Q: What does rev-vdW-DF2 give for atomic C on the Rh(100) surface (1.7 C atoms/nm², most stable site)?
A: The height of C relative to the top atomic plane of the clean surface is 0.27 Å, the shortest d(C–Rh) is 1.99 Å and the q_Bader(C) is -0.51 e.

Q: What does rev-vdW-DF2 give for C incorporated interstitially just under the mixed Al–Ni termination of NiAl(110) (C areal density 1.4 nm⁻², energetically preferred site in the top 2.15 Å of the solid)?
A: The height of C relative to the top atomic plane of the clean surface is -0.76 Å, the shortest d(C–Ni) is 1.91 Å, the shortest d(C–Al) is 1.95 Å and the q_Bader(C) is -1.69 e.

Task: estimate the rev-vdW-DF2 result for subsurface interstitial C under the Si-terminated CoSi2(111) surface (2.0 C atoms/nm², most stable site 2.58 to 5.16 Å deep) (remark: a whole plane shifted sideways, so it may depend on the slab's size; metastable, as a structure with a displaced host atom lies lower).
Answer: height of C relative to the top atomic plane of the clean surface -5.25 Å, shortest d(C–Si) 1.79 Å, shortest d(C–Co) 1.82 Å and q_Bader(C) -1.75 e

Task: estimate the rev-vdW-DF2 result for C_Ni in NiSi(111) (Ni/Si-terminated, site depth 4.0 Å) (b < a < c setting, C relaxes off-site).
Answer: height of C relative to the top atomic plane of the clean surface -3.77 Å, deviation of the carbon atom from the regular lattice position 0.96 Å, shortest d(C–Si) 1.89 Å, shortest d(C–Ni) 2.01 Å, q_Bader(C) -2.30 e and maximum displacement of the host atoms 0.60 Å